EuCa6 (space group #148) / HSE / D(E) averaged from about 0.2 eV below to about 0.2 eV above EF 0.993 states/eV per atom / spin polarisation in the vicinity of the Fermi level 15.37 % / highest spin moment of any atom 7.332 μ_B